According to r²SCAN+SOC + Boltzmann transport with a constant mean free path, SrCd2Ge2 in I4/mmm (r2SCAN structure) (remark: not checked against measurements) has a transverse orbital magnetoresistance Δρ/ρ at Bλ = 100 T nm (averaged over three axes) of 2.6 %, a transverse orbital magnetoresistance Δρ/ρ at Bλ = 1000 T nm (averaged over three axes) of 68 %, an orbital Δρ_∥/ρ_0 averaged over three axes at Bℓ = 100 T·nm of 1.2 % and an orbital Δρ_∥/ρ_0 averaged over three axes at Bℓ = 1000 T·nm of 16 %.

At the HSE06 + Boltzmann transport with a constant mean free path level, tetragonal platinum mercury phosphide (Pt₅HgP) in P4/mmm (DFT-r2SCAN optimised crystal structure) (remark: not checked against measurements) shows a transverse orbital magnetoresistance Δρ/ρ at Bλ = 100 T nm (averaged over three axes) of 1.8 %, a transverse orbital magnetoresistance Δρ/ρ at Bλ = 1000 T nm (averaged over three axes) of 36 %, an orbital Δρ_∥/ρ_0 averaged over three axes at Bℓ = 100 T·nm of 0.66 % and an orbital Δρ_∥/ρ_0 averaged over three axes at Bℓ = 1000 T·nm of 13 %.

According to r²SCAN + Boltzmann transport with a constant mean free path, LuCu4Al8 in I4/mmm (r2SCAN structure) (remark: not checked against measurements) has a transverse orbital magnetoresistance Δρ/ρ at Bλ = 100 T nm (averaged over three axes) of 3.9 %, a transverse orbital magnetoresistance Δρ/ρ at Bλ = 1000 T nm (averaged over three axes) of 86 %, an orbital Δρ_∥/ρ_0 averaged over three axes at Bℓ = 100 T·nm of 2.0 % and an orbital Δρ_∥/ρ_0 averaged over three axes at Bℓ = 1000 T·nm of 27 %.

According to r²SCAN+SOC + Boltzmann transport with a constant mean free path, ScAgGe in P-62m (r2SCAN structure) (remark: not checked against measurements) has a transverse orbital magnetoresistance Δρ/ρ at Bλ = 100 T nm (averaged over three axes) of 2.9 %, a transverse orbital magnetoresistance Δρ/ρ at Bλ = 1000 T nm (averaged over three axes) of 120 %, an orbital Δρ_∥/ρ_0 averaged over three axes at Bℓ = 100 T·nm of 1.0 % and an orbital Δρ_∥/ρ_0 averaged over three axes at Bℓ = 1000 T·nm of 22 %.

According to r²SCAN+SOC + Boltzmann transport with a constant mean free path, NiTe in R-3m (r2SCAN structure) (remark: not checked against measurements; without dispersion, so weakly bound layers or chains may lie too far apart) has a transverse orbital magnetoresistance Δρ/ρ at Bλ = 100 T nm (averaged over three axes) of 0.49 %, a transverse orbital magnetoresistance Δρ/ρ at Bλ = 1000 T nm (averaged over three axes) of 20 %, an orbital Δρ_∥/ρ_0 averaged over three axes at Bℓ = 100 T·nm of 0.20 % and an orbital Δρ_∥/ρ_0 averaged over three axes at Bℓ = 1000 T·nm of 7.9 %.

According to r²SCAN + Boltzmann transport with a constant mean free path, CrB-type ZrSi (r²SCAN geometry, c < a < b setting) (remark: not checked against measurements) has a transverse orbital magnetoresistance Δρ/ρ at Bλ = 100 T nm (averaged over three axes) of 2.2 %, a transverse orbital magnetoresistance Δρ/ρ at Bλ = 1000 T nm (averaged over three axes) of 60 %, an orbital Δρ_∥/ρ_0 averaged over three axes at Bℓ = 100 T·nm of 1.5 % and an orbital Δρ_∥/ρ_0 averaged over three axes at Bℓ = 1000 T·nm of 25 %.

At the PBEsol + Boltzmann transport with a constant mean free path level, cubic RbTe₂O₆ in Fd-3m (DFT-r2SCAN optimised crystal structure) (remark: not checked against measurements) shows a transverse orbital magnetoresistance Δρ/ρ at Bλ = 100 T nm (averaged over three axes) of 7.8 %, a transverse orbital magnetoresistance Δρ/ρ at Bλ = 1000 T nm (averaged over three axes) of 270 %, an orbital Δρ_∥/ρ_0 averaged over three axes at Bℓ = 100 T·nm of 1.1 % and an orbital Δρ_∥/ρ_0 averaged over three axes at Bℓ = 1000 T·nm of 12 %.

At the HSE06 + Boltzmann transport with a constant mean free path level, orthorhombic Y-Ir compound Y₃Ir in Pnma (r²SCAN geometry, c < a < b setting) (remark: not checked against measurements) shows a transverse orbital magnetoresistance Δρ/ρ at Bλ = 100 T nm (averaged over three axes) of 4.8 %, a transverse orbital magnetoresistance Δρ/ρ at Bλ = 1000 T nm (averaged over three axes) of 110 %, an orbital Δρ_∥/ρ_0 averaged over three axes at Bℓ = 100 T·nm of 2.0 % and an orbital Δρ_∥/ρ_0 averaged over three axes at Bℓ = 1000 T·nm of 32 %.

At the r²SCAN + Boltzmann transport with a constant mean free path level, tetragonal ZrSiTe in P4/nmm (DFT-r2SCAN optimised crystal structure) (remark: not checked against measurements; without dispersion, so weakly bound layers or chains may lie too far apart) shows a transverse orbital magnetoresistance Δρ/ρ at Bλ = 100 T nm (averaged over three axes) of 3.3 %, a transverse orbital magnetoresistance Δρ/ρ at Bλ = 1000 T nm (averaged over three axes) of 100 %, an orbital Δρ_∥/ρ_0 averaged over three axes at Bℓ = 100 T·nm of 2.7 % and an orbital Δρ_∥/ρ_0 averaged over three axes at Bℓ = 1000 T·nm of 59 %.

According to r²SCAN + Boltzmann transport with a constant mean free path, antiperovskite Sc₃PbB (DFT-r2SCAN optimised crystal structure) (remark: not checked against measurements) has a transverse orbital magnetoresistance Δρ/ρ at Bλ = 100 T nm (averaged over three axes) of 8.0 %, a transverse orbital magnetoresistance Δρ/ρ at Bλ = 1000 T nm (averaged over three axes) of 160 %, an orbital Δρ_∥/ρ_0 averaged over three axes at Bℓ = 100 T·nm of 4.4 % and an orbital Δρ_∥/ρ_0 averaged over three axes at Bℓ = 1000 T·nm of 42 %.

At the HSE06 + Boltzmann transport with a constant mean free path level, rhombohedral La-Rh compound LaRh₃ in R-3m (DFT-r2SCAN optimised crystal structure) (remark: not checked against measurements) shows a transverse orbital magnetoresistance Δρ/ρ at Bλ = 100 T nm (averaged over three axes) of 2.9 %, a transverse orbital magnetoresistance Δρ/ρ at Bλ = 1000 T nm (averaged over three axes) of 61 %, an orbital Δρ_∥/ρ_0 averaged over three axes at Bℓ = 100 T·nm of 1.2 % and an orbital Δρ_∥/ρ_0 averaged over three axes at Bℓ = 1000 T·nm of 20 %.

According to PBEsol + Boltzmann transport with a constant mean free path, orthorhombic hafnium cobalt arsenide (HfCoAs) in Pnma (at the r2SCAN equilibrium geometry, lattice constants ordered b < a < c) (remark: not checked against measurements; its Fermi surface is small, so slight doping could change this greatly) has a transverse orbital magnetoresistance Δρ/ρ at Bλ = 100 T nm (averaged over three axes) of 4.5 %, a transverse orbital magnetoresistance Δρ/ρ at Bλ = 1000 T nm (averaged over three axes) of 160 %, an orbital Δρ_∥/ρ_0 averaged over three axes at Bℓ = 100 T·nm of 0.71 % and an orbital Δρ_∥/ρ_0 averaged over three axes at Bℓ = 1000 T·nm of 10 %.